crystal, space group, system, measured, theory, remark, result
monoclinic MgCu2SnTe3Se, "Cm, #8", -, -, DFT-HSE06, -, formation energy -0.49 eV/atom
rhombohedral SbGa2Al2N5, "R3m, #160", -, -, DFT-HSE06, -, calculated band gap 0.00 eV
RbBe2F5, C2, +3% shear strain between [010] and [100], -, DFT-r2SCAN, -, mean distance to the nearest neighbour 1.681 Å; shortest distance from F to its first shell of neighbours 1.488 Å; longest distance from F to its first shell of neighbours 1.579 Å
orthorhombic In3AlSbN3, "Pmm2, #25", -, -, DFT-PBEsol, -, lowest optical phonon at the zone centre (negative if imaginary) 68.43 cm⁻¹
Ti3Al, I4/mmm, -, Ti3Al (P63/mmc): density = 4.2 g/cm³, DFT-r2SCAN, -, density 4.255 g/cm³; mean distance to the nearest neighbour 2.799 Å; lattice constant a 3.959 Å; lattice constant c 8.495 Å; shortest distance from Al to another atom 2.799 Å
tetragonal Ga4Si, "I4/m, #87", -, -, DFT-HSE06, -, calculated band gap 0.00 eV
SnGeSi6, Pmm2, +1.5% shear strain between [010] and [001], -, DFT-HSE06, without LO-TO splitting, highest zone-center phonon 495 cm-1
monoclinic ordered GeI0.75Br1.25, "Cm, #8", -, -, GLLB-SC, -, calculated band gap 3.29 eV
rhombohedral LaC3O6H3, "R3m, #160", -, -, DFT-r2SCAN, -, static dielectric constant 7.5
tetragonal CaZnSi, "I4_1md, #109", -, -, DFT-HSE06, -, density of states within about 0.2 eV of the Fermi level 0.305 states/eV per atom; shear modulus (Hill average) 35.53 GPa; Young's modulus (Hill average) 88.64 GPa; elastic constant C11 91.17 GPa; elastic constant C12 45.17 GPa; elastic constant C13 25.20 GPa
cubic Rh3Ir, "Pm-3m, #221", -3% axial strain in the [001] direction, -, DFT-HSE06, -, calculated band gap 0.00 eV
rhombohedral K2RbYI6, "R3, #146", -, -, DFT-PBEsol, -, shear modulus (Hill average) 2.96 GPa; Young's modulus (Hill average) 8.10 GPa; elastic constant C11 15.89 GPa; elastic constant C12 10.89 GPa; elastic constant C13 8.17 GPa
tetragonal ordered AgCl0.75Br0.25, "I-42m, #121", "+1.5% strain along [001], no Poisson relaxation", -, MACE-MPA-0 (machine-learned potential), -, "energy relative to the unstrained cell 0.657 meV/atom; uniaxial stress, positive in tension 0.483 GPa"
Hg3Zn4Se7, I-4m2, -, -, PBEsol+D3, -, volume 24.7 Å³/atom
tetragonal AgCuHgPbTe4, "I-4, #82", -, -, DFT (LDA), -, volume 31.2 Å³/atom
tetragonal La2W4SiGe3C2, "I4mm, #107", "+1.6% strain along [110], no Poisson relaxation", -, PET-MAD-S 1.6 (machine-learned potential), -, "energy relative to the unstrained cell 4.757 meV/atom; uniaxial stress, positive in tension 5.616 GPa"
monoclinic AgZnInS3, "Cm, #8", -, -, PET-OMat-S (machine-learned potential), -, volume 23.4 Å³/atom
orthorhombic GdPdZn2Al, "Imm2, #44", -, -, HSEsol, -, magnetic moment 1.48 μB/atom
orthorhombic germanium oxide (GeO2), "Pna2_1, #33", -, -, PET-MAD-S 1.6 (machine-learned potential), -, lowest optical phonon at the zone centre (negative if imaginary) 89.49 cm⁻¹
rhombohedral GaAlB2N4, "R3m, #160", -, -, DFT-r2SCAN, -, formation energy -0.88 eV/atom
ScSbO4, C2/m, -, -, DFT-r2SCAN, doubtful, hole mass (harmonic mean over directions) 4.389 m_e
rhombohedral ordered InAs0.5Sb0.5, "R-3m, #166", -, -, DFT (LDA), -, volume 24.2 Å³/atom
orthorhombic Cd2Zn3S2Se3, "Imm2, #44", -0.75% axial strain in the [010] direction, -, v2-sregTM, -, calculated band gap 1.29 eV
VClBr3, Pmn21, -, -, SCAN+rVV10, -, volume 31.7 Å³/atom